DFT results

At the GGA-PBE level, a neutral H interstitial in Cs4IrPtF12 [P-3m1] (36-atom cell, from the pure elements) shows a formation energy of 0.03 eV. At the GGA-PBEsol level, the neutral point defect Ir_{Si} (6-fold site) in TiIrSi2 [P21/m, no. 11] (32-atom cell, from the pure elements) shows a formation energy of 0.66 eV. According to DFT-LDA, a neutral Li interstitial in β-Si3N4 [P63/m] (28-atom cell, Si-rich) has a formation energy of 1.90 eV. According to MACE-MPA-0 (machine-learned potential), a neutral Se vacancy in Na2SeO4 [Fddd] (28-atom cell, from the pure elements) has a formation energy of 11.08 eV. According to PBE+D3(BJ), the neutral point defect S_{i} in SbSI [Pnma, no. 62] (24-atom cell, from the pure elements) has a formation energy of 1.24 eV. At the MACE-MPA-0 (machine-learned potential) level, the neutral point defect Ti_{Zr} in ZrTiNbN3 [Imm2, no. 44] (30-atom cell, from the pure elements) shows a formation energy of -0.07 eV. According to RPBE, the neutral point defect O_{i} in tetragonal WO3 [P4/nmm, no. 129] (32-atom cell, O-rich) (remark: doubtful: it includes the strain energy of another functional's geometry) has a formation energy of 3.59 eV. According to GGA-PBEsol, the neutral point defect V_{Os} in A15 Nb3Os (32-atom cell, Nb-rich) (remark: doubtful: it includes the strain energy of another functional's geometry) has a formation energy of 3.58 eV. At the r²SCAN level, a neutral Se vacancy (site 2 of 2) in Cd5S3Se2 [Cm] (30-atom cell, from the pure elements) shows a formation energy of 3.00 eV. According to GGA-PBE, the neutral point defect V_{Nb} in TiNb2MoN4 [P-6m2, no. 187] (32-atom cell, from the pure elements) has a formation energy of 1.97 eV. At the GGA-PBE level, the neutral point defect N_{i} in AlN [I4/mmm, no. 139] (under -2% of biaxial strain in the (001) plane, 32-atom cell, N-rich) (remark: doubtful) shows a formation energy of 6.39 eV. According to r2SCAN+rVV10, the neutral point defect Bi_{Te} (site 2 of 7) in GeBi3SbTe7 [P3m1, no. 156] (36-atom cell, from the pure elements) (remark: doubtful) has a formation energy of 1.48 eV. At the GGA-PBE level, the neutral point defect P_{i} in Ga5AlP3Sb3 [P3m1, no. 156] (36-atom cell, from the pure elements) (remark: doubtful) shows a formation energy of 1.65 eV. According to r²SCAN, the neutral point defect V_{S} (site 4 of 4) in Zn3S2Se [Cm, no. 8] (36-atom cell, from the pure elements) (remark: doubtful: it includes the strain energy of another functional's geometry) has a formation energy of 4.04 eV. According to r²SCAN, the neutral point defect V_{Ti} in LiNbO3-type MnTiO3 (40-atom cell, from the pure elements) (remark: doubtful: it includes the strain energy of another functional's geometry) has a formation energy of 7.90 eV. According to PET-MAD-S 1.6 (machine-learned potential), the neutral point defect Ge_{Nb} in NbGe2 [P3212, no. 153] (27-atom cell, Ge-rich) has a formation energy of 2.91 eV.